First-principles data

Task: estimate the r2SCAN result for Ca2Cu3Sb (R-3m, no. 166) (on the lattice of Ca2Pd3Sb) (remark: doubtful).
Answer: phonon-limited in-plane resistivity ρab at 300 K 80.96 uOhm cm, phonon contribution to the c-axis resistivity at 300 K 43.14 uOhm cm, electron-phonon mass enhancement parameter λ 0.872 and 300 K electron mean free path 2.800 nm

Q: What does r2SCAN give for Cd2Sn2AsSb3 (C2, no. 5) (-1.5% uniaxial strain along [100])?
A: The lowest q = 0 optical phonon frequency ν_opt (minus sign if imaginary) is 35.36 cm-1.

Task: estimate the r2SCAN result for BaCdTiSe4 (P4/nbm, no. 125).
Answer: lowest q = 0 optical phonon frequency ν_opt (minus sign if imaginary) 29.83 cm-1, relative permittivity εr (electronic contribution, averaged over directions) 5.231, long-wavelength index of refraction (isotropic average) 2.287 and double refraction (ne − no) 0.095

Q: What does mBEEF give for CaAu4Sb2 (R-3m, no. 166)?
A: The density of states within about 0.2 eV of the Fermi energy is 0.278 states/eV per atom.